Computed values

Compound & Space group & Method & Result \\
\hline
Lu6O7S2 & R-3 & r2SCAN & enthalpy of formation -3.51 eV atom⁻¹ \\
yttrium scandium boride (Y$_{2}$ScB$_{6}$) & P6/mmm, hexagonal & PBE & ρ 4.64 g/cm3; cohesive energy 6.20 eV atom⁻¹; total density of states (TDOS) at E$_{F}$ 0.35 per eV per atom \\
ZrPd$_{2}$Zn intermetallic & P6$_{3}$/mmc, hexagonal & PBEsol & enthalpy of formation -0.66 eV atom⁻¹ \\
sodium copper iron oxide (Na$_{3}$Cu$_{2}$FeO$_{6}$) & C2/m, monoclinic & r²SCAN+U & enthalpy of formation -1.39 eV atom⁻¹ \\